Calculated properties

Calculations on cubic Co₂Si (space group No. 225) with hybrid DFT (HSE06) yield a DOS within ~0.4 eV of EF of 0.531 states/eV per atom.